First-principles data

According to LAK on r²SCAN geometries, an O atom (bonded to 2 In and 1 Ga; 2.53 Å from the defect) at interstitial H (charge -1; as H on metal; nearest metals Ga at 1.5 Å, Ga at 2.6 Å, Ga at 2.9 Å, In at 2.9 Å and In at 3.3 Å) in amorphous InGaO_x (In/Ga = 2/1) (remark: such values missed their lab check; a learned potential made the glass; usually not the lowest form at this charge; includes a lasting rearrangement of the glass) has a ¹⁷O NMR quadrupolar coupling parameter C_Q of 5.47 MHz.
According to LAK on r²SCAN geometries, an O atom (bonded to 1 In, 1 Ga and 2 Zn; 2.78 Å from the defect) at an O vacancy holding one H (charge -1; as H on metal; the missing O was bonded to 1 Ga and 3 Zn; nearest metals Zn at 2.0 Å, Ga at 2.2 Å, Zn at 2.5 Å, Zn at 2.5 Å and Zn at 2.7 Å) in a-InGaZnO₄ at a low density of 5.53 g/cm³ (remark: such values missed their lab check; a learned potential made the glass; it may ionize in a larger cell; metals trap two of the electrons, and in HSE06 such forms are almost never as stable as charge +1) has a ¹⁷O NMR quadrupolar coupling parameter C_Q of 3.60 MHz.
At the LAK on r²SCAN geometries level, an O atom (bonded to 2 Ga and 1 Zn; 3.51 Å from the defect) at interstitial H (charge +1; as a hydroxyl; nearest metals Zn at 2.3 Å, Zn at 2.4 Å, Zn at 2.5 Å, Zn at 2.8 Å and Zn at 3.2 Å) in amorphous Ga-Zn oxide (Ga:Zn = 1:1) (remark: such values missed their lab check; a learned potential made the glass) shows a ¹⁷O NMR quadrupolar coupling parameter C_Q of 5.30 MHz.
At the r²SCAN level, an O atom (bonded to 1 In and 3 Zn; 2.95 Å from the defect) at an O vacancy holding one H (charge +1; as H on metal; the missing O was bonded to 1 In and 3 Zn; nearest metals Zn at 1.7 Å, In at 2.1 Å, Zn at 2.2 Å, Zn at 2.5 Å and Zn at 3.1 Å) in amorphous InZnO_x (In/Zn = 1/3) (remark: such values missed their lab check; a learned potential made the glass) shows a ¹⁷O NMR quadrupolar coupling parameter C_Q of 5.22 MHz and a quadrupole asymmetry parameter η of 0.77.
At the r²SCAN level, an O atom (bonded to 1 In and 3 Zn; 3.34 Å from the defect) at an O vacancy (charge +2; the missing O was bonded to 1 In and 3 Zn; nearest metals Zn at 2.4 Å, Zn at 2.4 Å, Zn at 2.4 Å, In at 2.6 Å and Zn at 3.1 Å) in amorphous mixed oxide of indium, gallium and zinc in the atomic proportions 1:1:4 (remark: such values missed their lab check; a learned potential made the glass; includes a lasting rearrangement of the glass) shows a ¹⁷O NMR quadrupolar coupling parameter C_Q of -2.51 MHz and a quadrupole asymmetry parameter η of 0.33.
According to r²SCAN, an O atom (bonded to 3 In; 3.85 Å from the defect) at interstitial H (charge -1; as H on metal; nearest metals In at 1.9 Å, In at 2.0 Å, In at 2.8 Å, In at 2.8 Å and In at 3.1 Å) in amorphous In₂O₃ (a-In₂O₃) (remark: such values missed their lab check; a learned potential made the glass; usually not the lowest form at this charge; includes a lasting rearrangement of the glass) has a ¹⁷O NMR quadrupolar coupling parameter C_Q of 2.39 MHz and a quadrupole asymmetry parameter η of 0.32.
At the HSE06 on r²SCAN geometries level, an O atom (bonded to 3 In and 1 Zn; 3.20 Å from the defect) at interstitial H (charge -1; as a hydroxyl; nearest metals In at 2.6 Å, In at 2.7 Å, In at 3.0 Å, In at 3.0 Å and In at 3.1 Å) in amorphous In-Ga-Zn oxide (In:Ga:Zn = 3:1:2) (remark: such values missed their lab check; a learned potential made the glass; the structure isn't a minimum in HSE06; it may ionize in a larger cell; metals trap two of the electrons, and in HSE06 such forms are almost never as stable as charge +1; includes a lasting rearrangement of the glass) shows a ¹⁷O NMR quadrupolar coupling parameter C_Q of 2.55 MHz.
At the LAK on r²SCAN geometries level, an O atom (bonded to 1 In, 2 Ga and 1 Zn; 3.69 Å from the defect) at interstitial H (charge +1; as a hydroxyl; nearest metals Ga at 2.6 Å, In at 2.6 Å, In at 2.6 Å, In at 3.0 Å and Zn at 3.2 Å) in amorphous mixed oxide of indium, gallium and zinc in the atomic proportions 3:1:1 (remark: such values missed their lab check; a learned potential made the glass) shows a ¹⁷O NMR quadrupolar coupling parameter C_Q of -2.47 MHz.
According to r²SCAN, an O atom (bonded to 1 In and 2 Ga; 3.51 Å from the defect) at interstitial H (charge +1; as a hydroxyl; nearest metals Ga at 2.5 Å, In at 2.7 Å, Ga at 2.9 Å, Ga at 3.2 Å and In at 3.2 Å) in amorphous InGaO_x (In/Ga = 3/1) (remark: such values missed their lab check; a learned potential made the glass) has a ¹⁷O NMR quadrupolar coupling parameter C_Q of 5.08 MHz and a quadrupole asymmetry parameter η of 0.06.
At the HSE06 on r²SCAN geometries level, an O atom (bonded to 1 Ga and 2 Zn; 2.64 Å from the defect) at interstitial H (charge -1; as H on metal; nearest metals Zn at 1.6 Å, Zn at 1.8 Å, Zn at 2.6 Å, Ga at 2.9 Å and Zn at 3.2 Å) in amorphous GaZnO_x (Ga/Zn = 1/5) (remark: such values missed their lab check; a learned potential made the glass; usually not the lowest form at this charge) shows a ¹⁷O NMR quadrupolar coupling parameter C_Q of 4.80 MHz.
According to LAK on r²SCAN geometries, an O atom (bonded to 3 In; to 3 In and 1 Zn without the defect; 2.50 Å from the defect) at interstitial H (charge +1; as a hydroxyl; nearest metals Zn at 2.4 Å, Zn at 2.4 Å, In at 2.7 Å, In at 2.8 Å and In at 2.8 Å) in amorphous mixed oxide of indium, gallium and zinc in the atomic proportions 2:1:3 (remark: such values missed their lab check; a learned potential made the glass) has a ¹⁷O NMR quadrupolar coupling parameter C_Q of 2.50 MHz.
According to LAK on r²SCAN geometries, an O atom (bonded to 3 In; 3.10 Å from the defect) at an O vacancy (charge 0; the missing O was bonded to 3 In; nearest metals In at 1.5 Å, In at 1.9 Å, In at 2.9 Å, In at 3.5 Å and In at 3.7 Å) in amorphous mixed oxide of indium, gallium and zinc in the atomic proportions 4:1:1 (remark: such values missed their lab check; a learned potential made the glass; the structure isn't a minimum in HSE06) has a ¹⁷O NMR quadrupolar coupling parameter C_Q of 4.56 MHz.
At the r²SCAN with semicore states level, an O atom (bonded to 1 In and 2 Ga at 1.87 to 2.20 Å) in amorphous In-Ga oxide (In:Ga = 1:1) (defect-free, quenched sample 4) (remark: such values missed their lab check; a learned potential made the glass) shows a ¹⁷O NMR quadrupolar coupling parameter C_Q of 3.57 MHz.
According to LAK on r²SCAN geometries, an O atom (bonded to 2 In, 1 Ga and 1 Zn; to 2 In and 1 Ga without the defect; 3.89 Å from the defect) at interstitial H (charge +1; as a hydroxyl; nearest metals Zn at 2.4 Å, Zn at 2.4 Å, In at 2.7 Å, In at 3.4 Å and Ga at 3.5 Å) in amorphous mixed oxide of indium, gallium and zinc in the atomic proportions 2:2:1 (remark: such values missed their lab check; a learned potential made the glass) has a ¹⁷O NMR quadrupolar coupling parameter C_Q of 3.57 MHz.
At the r²SCAN level, an O atom (bonded to 2 In and 2 Ga; 3.04 Å from the defect) at interstitial H (charge +1; as a hydroxyl; nearest metals Ga at 2.3 Å, In at 2.5 Å, Ga at 2.7 Å, Ga at 2.8 Å and In at 3.1 Å) in amorphous InGaO_x (In/Ga = 1/2) (remark: such values missed their lab check; a learned potential made the glass; the sign means little, as η is near 1) shows a ¹⁷O NMR quadrupolar coupling parameter C_Q of 1.29 MHz and a quadrupole asymmetry parameter η of 0.91.
According to HSE06 on r²SCAN geometries, an O atom (bonded to 2 In and 1 Zn; 2.85 Å from the defect) at an O vacancy holding one H (charge +1; as H on metal; the missing O was bonded to 3 In and 1 Zn; nearest metals Zn at 1.8 Å, In at 2.2 Å, In at 2.4 Å, In at 2.6 Å and In at 3.2 Å) in amorphous mixed oxide of indium, gallium and zinc in the atomic proportions 2:1:2 (remark: such values missed their lab check; a learned potential made the glass) has a ¹⁷O NMR quadrupolar coupling parameter C_Q of -3.23 MHz.